Computed values

At the harmonic transition-state theory on RPBE//rev-vdW-DF2 level, the reaction Al(N(CH3)2)Cl2* → Al(N(CH3)2)Cl* + Cl* on Al/Ru-terminated RuAl(110) shows a log₁₀ of the forward rate constant k_f (s⁻¹) at 200 °C of 11.2, a log₁₀ of the forward rate constant k_f (s⁻¹) at 300 °C of 11.5, a log₁₀ of the forward rate constant k_f (s⁻¹) at 400 °C of 11.7, a common logarithm of the rate constant of the back reaction in s⁻¹ per site, at 300 °C and unit coverages of 11.4 and a log10 of the reactive sticking probability at 300 °C of 0.0.

At the DFT (PBEsol) level, P diffusion along the Σ11 symmetric tilt grain boundary of fcc Ir with boundary plane (113) and tilt axis [1-10] (remark: the same calculation in r2SCAN missed its lab check) shows a Q ∥ [1-10] (incl. any defect formation) of 2.68 eV, a Q ∥ [33-2] (incl. any defect formation) of 2.99 eV, an activation energy in the easiest direction minus the bulk value of 0.09 eV and an activation energy in the easiest direction minus the bulk value, plus the segregation energy of -0.89 eV.

According to DD-r²SCAN, a complex of silicon incorporated on the gallium sublattice and nitrogen incorporated on the oxygen sublattice in ZnGaInO4 in P2/m (with its cations ordered, on the O site with 2 Ga + 2 Zn neighbours at a mean 2.03 Å, net spin 0 μB at charge +2 and 1 μB at charge +1, in a metastable form at charge +2) (remark: a lower electronic state was found; one vibration describes it poorly; such barriers missed their lab check, and real ones can be far lower) has a ΔE_b for hole capture, q = +1 (classical, from potential energy curves along the configuration coordinate) of 0.52 eV.

According to LC-ωPBE-D3(BJ)/SMD//B3LYP-D4, the attack of HF2⁻ in water that breaks the Si-Si bond of Si(OSiH3)(SiH3)2-SiH3 (a model cluster for native-oxide-covered silicon) (3 further explicit waters, etchant at 1 mol/L, associative path) (remark: this method missed its lab check) has a Gibbs free energy of the reactant complex relative to the separated reactants at 25 °C of 32.9 kJ/mol, a free energy of TS1 with respect to the isolated reactants at 25 °C (Si–F formation with 2 H transfers) of 52.9 kJ/mol, a relative free energy ΔG of the adduct IM1 at 25 °C (separated reactants taken as zero) of 50.4 kJ/mol, a G_rel of intermediate 2 after bond scission and attachment of a new group to the center (25 °C, reference: separated reactants) of 97.7 kJ/mol and a free energy of the product complex with respect to the isolated reactants at 25 °C of -67.3 kJ/mol.

According to HSE06 hybrid DFT, interstitial H near the interface of HfO2 on GaN(0001) (1.2 Å into the GaN from interface 1, the Ga face, (0001), of GaN against HfO2, bonded to 1 N at charge +1, bonded to 1 Ga + 1 Hf at charge -1) (remark: one site in one model; shallow levels aren't counted; its depth differs with its charge) has an equilibrium trap charge state with the Fermi level at E_v of GaN of 1 e and a stable charge state at the CBM of GaN of -1 e.

At the TASK on r²SCAN+rVV10 geometries level, a short-circuited TiN(111)/AlN(0001)/TiN(111) capacitor with a wurtzite film and Ti-terminated electrodes (8 cation planes thick, rock-salt TiN strained to fit the film, abrupt single-domain model, with 1 N added for each outermost cation at its top interface, polarized away from the top interface) (remark: not checked against measurements; an electrode reconstructed; sensitive to spin in the reference capacitor) shows a top-contact Schottky barrier for electrons minus that of the stoichiometric contact of 1.93 eV.

According to PBE0-D3(BJ)/SMD//B3LYP-D4, cleavage of B-O in BF2-OSi(OH)3 (cluster model for borosilicate glass) by HF alongside HCl, in water (3 further explicit waters, etchant at 1 mol/L, its parts already together, associative path) (remark: this method missed its lab check; no saddle was found, so a constrained structure stands in for it) has a G(TS1) − G(separated reactants) for B–F bond formation with H transfer at 25 °C of 15.6 kJ/mol and a free energy at 25 °C of the third activated complex (cleavage of the B-O bond) with the separated reactants taken as zero of 37.8 kJ/mol.

According to r²SCAN ΔSCF on r²SCAN+rVV10 geometries, a Mo atom (in Cl2MoO; bonded to O and 2 Cl, and to 2 Si and 2 Ti of the surface) of reacted MoOCl4 (split into Cl2Mo (on Si and Ti), O (on Si and Ti) and 2 × Cl (on Ti)) on TiSi2(001) (Strukturbericht C54, clean surface) (coverage 0.64 per nm²) (remark: its lab check passed, but had no case like this; the thin slab distorts; the surface is metastable, as it has a lower form; its calibration, in a metal, may not carry over; other products may be lower; less sure for a transition metal in a compound) has a BE(Mo 3d5/2) relative to the Fermi edge with single-line experimental calibration of 227.66 eV.

At the optB88-vdW//rev-vdW-DF2 level, the reaction CH3CH2OH* → CH2CH2OH* + H* on Mo(110) precovered with 2.3 acac per nm² (1.75 nm² cell, acac: acetylacetonate) (remark: the same calculation in rev-vdW-DF2 missed its lab check on clean surfaces' barriers; the layer has a lower arrangement that the search missed; any barrier to entering the layer is left out) shows an E_a,app (from the gas-phase reactant) of -0.07 eV.

At the ωB97X-D3(BJ) level, the homogeneous gas reaction in which Rh(CH2CHCH2)(CO)2 oxidatively adds N2H4 to afford Rh(CH2CHCH2)(NH2)2(CO)2 (remark: spin-contaminated) shows a singlet TS entropy relative to isolated reactants (T = 298 K, p = 1 bar) of -167.3 J/(mol K) and a ΔZPE‡ (singlet, relative to separated reactants) of -3.4 kJ/mol.

According to r²SCAN on HSE06 geometries, the beryllium–vacancy pair in C in Fd-3m (charge -2, spin 1, about C3v symmetry, nucleus: Be with 3 C at 1.73 Å, part of the defect, 2.32 Å from the atom with the most spin) has an A_iso(⁹Be) of 8.13 MHz, a ⁹Be dipolar HFC constant A_dip (A∥ = A_iso + 2A_dip) of -0.18 MHz, an e²qQ/h (⁹Be) of 1.09 MHz and a net spin within the atom's Voronoi cell of -0.024 electrons.

According to RPBE//r²SCAN+rVV10, the reaction NH2* + MeOH → OMe* + NH3 (surface group's replacement) on amorphous Si2N2O with 1.7 NH2, 3.4 OH and 3.4 NH per nm² (1.18 nm² cell) (remark: not checked against measurements; its edge-sharing tetrahedra may be unusually reactive; one patch of a glass that a learned potential made) has an E_TS relative to the separated reactants of 1.15 eV and a back-reaction barrier, largest climb from a minimum to a saddle point of 1.31 eV.

According to DFT (PBEsol), the band of the Hf-O stretch of OH bonded to Hf (mixed with the torsion of OH bonded to Hf; one mode per cell) at the reacting site before the step O-H* + InMe3 → O-InMe2* + CH4 on hydroxylated m-HfO2(-111) surface (OH coverage: 2.3 nm⁻² terminal, 2.3 nm⁻² bridging) (1.3 nm² cell) (remark: not checked against measurements) has a surface-normal component of the infrared intensity per cell of 29 km/mol.

According to ωB97M-V/C-PCM//B3LYP-D4, HF cleavage of the Si-O bond of Si(OH)3-OSi(CH3)3, a cluster model of a silylated oxide or low-k film, in water (3 further explicit waters, etchant at 1 mol/L, associative path) (remark: this method missed its lab check) has a Gibbs free energy of the reactant complex relative to the separated reactants at 25 °C of 25.9 kJ/mol, a free energy of TS1 with respect to the isolated reactants at 25 °C (Si–F formation with 2 H transfers) of 80.7 kJ/mol, a relative free energy ΔG of the adduct IM1 at 25 °C (separated reactants taken as zero) of 58.2 kJ/mol, a ΔG of the second intermediate vs. separated reactants (adduct, 25 °C) of 36.4 kJ/mol, a free energy at 25 °C of the third activated complex (cleavage of the Si-O bond) with the separated reactants taken as zero of 42.1 kJ/mol and a free energy of the product complex with respect to the isolated reactants at 25 °C of 14.7 kJ/mol.

At the rev-vdW-DF2 level, an ordered monolayer of the thiol C18H38S (R-SH → RS* + ½ H2, R = octadecyl) on clean ZrN(100) surface (3.18 molecules per nm², 1 per cell) shows a number of gauche dihedrals in the tail chains of 0 per cell, a mean count of surface attachment bonds of 2 per molecule and a mean S_ads–Zr_surf bond length of 2.75 Å.

At the LAK on r²SCAN geometries level, a Ga atom (bonded to 4 O; 2.56 Å from the defect) at interstitial H (charge -1; as H on metal; nearest metals In at 1.7 Å, Ga at 2.6 Å, In at 2.7 Å, Ga at 2.8 Å and Zn at 2.8 Å) in amorphous In-Ga-Zn oxide (In:Ga:Zn = 1:4:1) (remark: such values missed their lab check; a learned potential made the glass; usually not the lowest form at this charge) shows a C_Q(⁷¹Ga) of -8.1 MHz.

According to r2SCAN meta-GGA, an O atom (bonded to 1 In and 3 Ga; 3.88 Å from the defect) at interstitial H (charge -1; as H on metal; nearest metals In at 1.8 Å, Ga at 1.9 Å, Ga at 2.6 Å, In at 2.7 Å and Ga at 3.2 Å) in amorphous In-Ga oxide (In:Ga = 1:2) (remark: such values missed their lab check; a learned potential made the glass; usually not the lowest form at this charge) has a ¹⁷O quadrupolar coupling constant C_Q of 2.27 MHz and a η (EFG) of 0.71.

At the r²SCAN+rVV10//rev-vdW-DF2 level, Hf(CH3NCH2)(N(CH3)2)2Cp adsorbed on Hf/N-terminated HfN(100) (remark: the same calculation in rev-vdW-DF2 missed its lab check; some starts fell apart, so it may be short-lived) shows a ΔE_f [Hf(s), CH4(g), NH3(g), H2(g) reference] of 6.83 eV.

At the BEEF-vdW on rescaled rev-vdW-DF2 geometries level, an interstitial boron impurity just beneath the (100) face of tungsten (1.2 B atoms/nm², most stable site up to 2.15 Å deep) (remark: the same calculation in rev-vdW-DF2 missed its lab check on pure metals; a host atom moved far off its site) shows a B absorption energy E_abs referenced to gas-phase BH3 − 3/2 H2 (negative values are exothermic) of -0.62 eV and an energy referenced to boron adsorbed on the surface of 1.69 eV.

At the TASK level, the SiO2/4H-SiC(11-20) interface with one nearby C atom replaced by Si (0.5 Å into the 4H-SiC from interface 1, at a site bonded to 4 Si) (remark: one site in one model; shallow levels aren't counted; includes a wider rearrangement of the stack; involves a charge that breaks a bond of the interface's own) shows a stable charge state in the p-type limit (E_F at the top of the 4H-SiC valence band) of 1 e and an equilibrium charge state at E_F = E_C in 4H-SiC of -2 e.

At the LAK on r²SCAN geometries level, an H atom (of a hydroxyl; nearest O at 0.978 and 1.82 Å; its O has In at 2.12 Å (which has 6 O), In at 2.14 Å (6 O)) at interstitial H (charge +1; as a hydroxyl; nearest metals Zn at 2.3 Å, In at 2.5 Å, In at 2.6 Å, In at 2.8 Å and In at 2.9 Å) in amorphous InZnO_x (In/Zn = 1/2) (remark: such values missed their lab check, which had only other elements; a learned potential made the glass) shows a ²H NMR quadrupolar coupling parameter C_Q of 0.248 MHz and a η (EFG) of 0.07.

At the r2SCAN meta-GGA level, ScN in Fm-3m (in tension along [111], other stresses relaxed) shows a transverse strain perpendicular to the loading direction and to [1-10] at 1% tensile strain of -0.2 %, a transverse strain perpendicular to the loading direction and to [1-10] at 2.5% tensile strain of -0.4 %, a transverse strain perpendicular to the loading direction and to [1-10] at 5% tensile strain of -0.7 % and a transverse strain perpendicular to the loading direction and to [1-10] at 7.5% tensile strain of -0.9 %.

At the one-shot HSE06 on r²SCAN+rVV10 orbitals and geometries level, a cubic MgO (100) slab model (rock salt, Fm-3m, 8 cation layers, no substrate) (2×2 cell, with 4 HF taken up on each face per 35 Å² cell) (remark: not checked against measurements; sensitive to the arrangement of H) shows an ionization potential change ΔI compared with the bare slab (bulk valence band top to vacuum level, both faces averaged) of 0.02 eV.

According to HSE06 hybrid DFT, an O vacancy near the interfaces of Al2O3 over SiO2 on Si(001) (2.6 Å into the amorphous SiO2 from interface 4, the lower (001) face of Si against SiO2, at a site bonded to 2 Si) (remark: one site in one model; the defect moves or rebonds away from this site; this method missed its lab check) has an isotropic HFCC (29Si) of the atom with the largest spin population, charge state +1 of -484.0 MHz.

At the HSE06 hybrid DFT level, a complex of an oxygen self-interstitial and hafnium incorporated on the aluminum sublattice in alpha-Al2O3 in R-3c (charge 0, spin 1/2, about C1 symmetry, nucleus: Al with 6 O at 1.84 to 2.00 Å, 1.84 Å from the atom with the most spin) (remark: this charge is never the stable one; the isotropic part lacks core polarization) shows an isotropic hyperfine parameter a for ²⁷Al of -15.8 MHz and a ²⁷Al dipolar hyperfine coupling b (A_∥ = a_iso + 2b) of 1.01 MHz.

According to HSE06 ΔSCF on r²SCAN geometries, Ge on Al's site next to Ti on Al's site in wurtzite AlN in P63mc (charge -2, atom: Ge with 3 N at 1.99 to 2.10 Å and 1 Ti at 2.40 Å, part of the defect) (remark: such values missed their lab check) has a ΔE_B(Ge 2p) relative to Ge_Al (q = +1) of -3.41 eV.

According to RPBE on r²SCAN geometries, vacancy-assisted manganese migration in Mo2C in Pbcn (on Mo's site, paired with a vacancy of Mo, axes a < c < b, rich limits set by the pure elements or spontaneous vacancies, ignoring other compounds) (remark: the same calculation in r2SCAN missed its lab check; a lower path may be missing; diffusion in real samples may be far faster) has an activation energy of diffusion with equilibrium vacancies, Mo-rich of 4.86 eV and an activation energy of diffusion with equilibrium vacancies, C-rich of 4.59 eV.

At the r2SCAN meta-GGA level, tantalum diffusing interstitially in A-La2O3 (path: the lowest for long-range travel within one plane, charge +2) (remark: a rival form or path lies close; the supercell may bias an open shell's anisotropy; a doubtful electronic state; not checked against measurements) shows a diffusion barrier at -1.5% volume change under isotropic (hydrostatic) strain of 2.387 eV, a diffusion barrier at +1.5% volume change under isotropic (hydrostatic) strain of 2.037 eV, a migration energy at +2% biaxial strain in the (001) plane of 2.019 eV, an E_m under [100] uniaxial stress at -1% strain (most favourable orientation) of 2.185 eV and an E_m under [100] uniaxial stress at +1% strain (most favourable orientation) of 2.150 eV.

At the rev-vdW-DF2 level, the reaction Mo(C6H6)2* → Mo(cyclo[CCHCHCHCHCH])(C6H6)* + H* on Mo/Si-terminated tetragonal MoSi2(110) (remark: this method missed its lab check) shows an activation energy from the adsorbed reactant of 0.39 eV and an E_a,app (from the gas-phase reactant) of -0.53 eV.

At the PBEsol on HSE06 geometries level, a gold interstitial defect in hexagonal GaN (charge +2, spin 1/2, about Cs symmetry, nucleus: Au with 2 N at 1.90 to 2.08 Å and 2 Ga at 2.33 to 2.42 Å, part of the defect, 1.9 Å from the atom with the most spin) (remark: transition-metal guests' couplings missed their lab check; the orbital term is left out, and may be large) shows an A_iso(¹⁹⁷Au) of -54.2 MHz and a ¹⁹⁷Au anisotropic hyperfine coupling b (A_∥ = a + 2b) of -6.11 MHz.

At the r2SCAN meta-GGA level, a Ga dangling bond (backed by three N) near the interface of SiO2 on the polar faces of Al0.25Ga0.75N (0.6 Å into the Al0.25Ga0.75N from interface 1, the metal face, (0001), of Al0.25Ga0.75N against SiO2, total charge 0, reaction: among the atoms of Ga-H + HCl, a step that breaks Ga-O, Ga-H and Cl-H and forms Al-Cl and H-H) (remark: one path at one site in one model; a more direct path may be much lower; an end point may not be fully relaxed; may include a change elsewhere in the stack; more than one step, with one saddle converged; not checked against measurements) shows an energy of the activated complex (ref. charge-neutral passivated site alone and free HCl) of 0.81 eV.

At the PBEsol ΔSCF on r²SCAN geometries level, a complex of titanium incorporated on the hafnium sublattice and aluminum incorporated on the silicon sublattice in zircon-type HfSiO4 (charge -1, atom: O with 1 Al at 1.75 Å, 1 Ti at 1.89 Å and 1 Hf at 2.27 Å, 1.7 Å from the defect) (remark: such values missed their lab check) shows an E_B(O 1s) − E_B(O 1s, perfect crystal) of -1.08 eV.